Simulation summary

- α-cristobalite germania [P41212, #92], neutral Ge monovacancy, periodic cell with 24 atoms: r2SCAN+D3(BJ) net spin magnetisation per cell 4 Bohr magnetons, largest on-site spin moment 0.870 Bohr magnetons
- Mg2CuInS4 [I-42m], Mn substituting for Cu, 1 in 4: r²SCAN (remark: doubtful: the moment doesn't fit the electron count, so bands are partly filled on this k-mesh) net spin magnetisation per cell 4.577 Bohr magnetons, largest on-site spin moment 4.191 Bohr magnetons
- epsilon-molybdenum(VI) oxide, Cd atom occupying a Mo lattice site, substitution level 1/8: LDA net spin magnetisation per cell 4 Bohr magnetons, largest on-site spin moment 1.496 Bohr magnetons
- OsBaTeO6 [P312, #149], neutral native O interstitial, periodic cell with 27 atoms: r²SCAN net spin magnetisation per cell 2 Bohr magnetons, largest on-site spin moment 0.574 Bohr magnetons
- Zn2CdSe3 [P3m1, #156], Cu atom occupying a Zn lattice site (site 1 of 2), substitution level 1/8: r²SCAN (remark: doubtful: the moment doesn't fit the electron count, so bands are partly filled on this k-mesh) net spin magnetisation per cell 0.771 Bohr magnetons, largest on-site spin moment 0.246 Bohr magnetons
- SnLiRbF6 [P312, #149], neutral F monovacancy, periodic cell with 27 atoms: r2SCAN+D3(BJ)-ATM net spin magnetisation per cell 1 Bohr magnetons, largest on-site spin moment 0.149 Bohr magnetons
- Mo4SSe5Te2 [P3m1], neutral Mo vacancy (site 3 of 4), 36-atom cell: rev-vdW-DF2 net spin magnetisation per cell 0.007 Bohr magnetons, largest on-site spin moment 0.001 Bohr magnetons
- epsilon-vanadyl phosphate [Cc, #9], Si atom occupying a P lattice site, substitution level 1/4: PBEsol+U net spin magnetisation per cell 1 Bohr magnetons, largest on-site spin moment 0.115 Bohr magnetons
- Cd2MgSeTe2 [P1, #1], Sb atom occupying a Se lattice site (next to 2 Cd and 2 Mg), substitution level 1/6: PBEsol (remark: doubtful: the moment doesn't fit the electron count, so bands are partly filled on this k-mesh) net spin magnetisation per cell 0.833 Bohr magnetons, largest on-site spin moment 0.233 Bohr magnetons
- MgFr2H4 [I4/mmm, #139], neutral native H interstitial, periodic cell with 35 atoms: r2SCAN+D3(BJ)-ATM net spin magnetisation per cell 1 Bohr magnetons
- ScRbF2Cl2 [P4/mmm, #123], neutral Rb monovacancy, periodic cell with 24 atoms: rSCAN net spin magnetisation per cell 1 Bohr magnetons, largest on-site spin moment 0.097 Bohr magnetons
- Eu2OI2 [Ibam], F substituting for O, 1 in 6: r²SCAN (remark: doubtful) net spin magnetisation per cell 84.73 Bohr magnetons, largest on-site spin moment 6.807 Bohr magnetons